Compound	Space group	Functional	Mean distance from the Mn site to its 7 nearest neighbours [Å]
B4 Co1 Fe1 Mn2	Pm, no. 6	LDA	2.126